First-principles data

GaSi18As6 (space group P-31m); r²SCAN; V/N 21.9 Å^3/atom